Crystal, Space group, System, Method, Result
Hf3PdAu2Al3, P-62m, 197Au Mössbauer spectrum, r²SCAN, quadrupole splitting (Au) -2.01 mm/s; field gradient Vzz (Au) -18.9 ×10²¹ V/m²; field gradient's asymmetry (Au) 0.00
Ir4Sc3P4, Immm, 193Ir Mössbauer parameters, r²SCAN, quadrupole splitting (Ir) -1.37 mm/s; field gradient Vzz (Ir) -8.71 ×10²¹ V/m²; field gradient's asymmetry (Ir) 0.35
IrNa2Rb2O4, P21/c, 193Ir Mössbauer parameters, r²SCAN, quadrupole splitting (Ir) 8.20 mm/s; field gradient Vzz (Ir) 53.1 ×10²¹ V/m²; field gradient's asymmetry (Ir) 0.11
Ir3LaSi7, R-3c, 193Ir Mössbauer parameters, r²SCAN, quadrupole splitting (Ir) -2.32 mm/s; field gradient Vzz (Ir) -13.9 ×10²¹ V/m²; field gradient's asymmetry (Ir) 0.71
AuZr6Te2, P-62m, 197Au Mössbauer parameters, r²SCAN, quadrupole splitting (Au) -0.80 mm/s; field gradient Vzz (Au) -7.59 ×10²¹ V/m²; field gradient's asymmetry (Au) 0.00
Au2K2Rb2O, Immm, 197Au Mössbauer parameters, r²SCAN, quadrupole splitting (Au) -0.27 mm/s; field gradient Vzz (Au) -2.40 ×10²¹ V/m²; field gradient's asymmetry (Au) 0.60
ZnIr2Y5, I4/mcm, 193Ir Mössbauer parameters, r²SCAN, quadrupole splitting (Ir) -2.39 mm/s; field gradient Vzz (Ir) -15.4 ×10²¹ V/m²; field gradient's asymmetry (Ir) 0.21
Au2Pd3Sc4, C2/m, 197Au Mössbauer parameters, r²SCAN, quadrupole splitting (Au) -1.00 mm/s; field gradient Vzz (Au) -9.40 ×10²¹ V/m²; field gradient's asymmetry (Au) 0.15
AuNi2Fe, Pmmm, 197Au Mössbauer parameters, r²SCAN, quadrupole splitting (Au) -1.13 mm/s; field gradient Vzz (Au) -9.55 ×10²¹ V/m²; field gradient's asymmetry (Au) 0.86
AuRhBa5, C2/c, 197Au Mössbauer parameters, r²SCAN, quadrupole splitting (Au) -3.17 mm/s; field gradient Vzz (Au) -29.6 ×10²¹ V/m²; field gradient's asymmetry (Au) 0.24
Sr8AuGa2, Cm, 197Au Mössbauer spectrum, r²SCAN, quadrupole splitting (Au) 2.23 mm/s; field gradient Vzz (Au) 18.2 ×10²¹ V/m²; field gradient's asymmetry (Au) 1
AuAgBaGeSe4, C2, 197Au Mössbauer parameters, r2SCAN+rVV10, quadrupole splitting (Au) -3.81 mm/s; field gradient Vzz (Au) -35.8 ×10²¹ V/m²; field gradient's asymmetry (Au) 0.15
LaAuGa, C2/m, 197Au Mössbauer spectrum, r²SCAN, quadrupole splitting (Au) 3.44 mm/s; field gradient Vzz (Au) 31.5 ×10²¹ V/m²; field gradient's asymmetry (Au) 0.44
In2Ir2Mg, Immm, 193Ir Mössbauer parameters, r²SCAN, quadrupole splitting (Ir) -4.29 mm/s; field gradient Vzz (Ir) -27.6 ×10²¹ V/m²; field gradient's asymmetry (Ir) 0.22
Ir4ScLa, F-43m, 193Ir Mössbauer parameters, r²SCAN, quadrupole splitting (Ir) -3.73 mm/s; field gradient Vzz (Ir) -24.2 ×10²¹ V/m²; field gradient's asymmetry (Ir) 0.00
AcGeIrO6, P-31c, 193Ir Mössbauer spectrum, r²SCAN, quadrupole splitting (Ir) -5.27 mm/s; field gradient Vzz (Ir) -34.2 ×10²¹ V/m²; field gradient's asymmetry (Ir) 0.00